According to r²SCAN+rVV10, Cu<sub>5</sub>GaTe<sub>4</sub>(112) (I-42m) has a γ<sub>surf</sub> of 0.2 J/m^2. At the r²SCAN+rVV10 level, NaBiSe<sub>2</sub>(10-17) (R-3m) shows a γ<sub>surf</sub> of 0.5 J/m^2. At the r²SCAN level, AgPd<sub>2</sub>Al<sub>5</sub>O<sub>8</sub>(OH)<sub>2</sub>(001) (P2/m) shows a γ<sub>surf</sub> of 0.7 J/m^2. At the r²SCAN level, La<sub>2</sub>BeO<sub>4</sub>(101) (P2<sub>1</sub>/c) shows a γ<sub>surf</sub> of 0.9 J/m^2. At the GGA-PBEsol level, the (10-14) surface of Ti3B2C2 (R-3m) shows a γ<sub>surf</sub> of 3.0 J/m^2. According to r²SCAN+rVV10, the (010) surface of LiScPt (Cmcm) has a γ<sub>surf</sub> of 1.2 J/m^2. According to GGA-PBEsol, Cu<sub>3</sub>TeSe<sub>2</sub>(011) (Imm2) has a γ<sub>surf</sub> of 0.3 J/m^2. According to r²SCAN, Ba<sub>2</sub>Zn<sub>2</sub>ClF<sub>7</sub>(100) (P2<sub>1</sub>/m) has a γ<sub>surf</sub> of 0.4 J/m^2. According to r²SCAN, SiC<sub>2</sub>(100) (P4<sub>2</sub>/mmc) has a γ<sub>surf</sub> of 1.3 J/m^2. According to r²SCAN, Li<sub>2</sub>Cu<sub>4</sub>TaVS<sub>8</sub>(101) (P-42m) (remark: may be polar) has a γ<sub>surf</sub> of 0.6 J/m^2. At the r²SCAN level, Mg<sub>3</sub>V<sub>2</sub>O<sub>8</sub>(120) (Cmce) shows a γ<sub>surf</sub> of 1.1 J/m^2. At the r²SCAN level, Nb<sub>4</sub>Mo<sub>2</sub>C<sub>5</sub>(131) (C2/m) shows a γ<sub>surf</sub> of 1.6 J/m^2. According to r²SCAN, the (110) surface of Mg5Sc2O8 (I4/mmm) (remark: may be polar) has a γ<sub>surf</sub> of 1.6 J/m^2. According to r²SCAN, Mn<sub>3</sub>Co<sub>2</sub>Ni(01-11) (P-3m1) has a γ<sub>surf</sub> of 2.2 J/m^2. According to r²SCAN+U, LuCu<sub>6</sub>Ta<sub>7</sub>O<sub>22</sub>(010) (P2/c) has a γ<sub>surf</sub> of 1.0 J/m^2. At the r²SCAN level, K<sub>2</sub>PbUO<sub>6</sub>(210) (Fm-3m) (remark: may be polar) shows a γ<sub>surf</sub> of 0.9 J/m^2.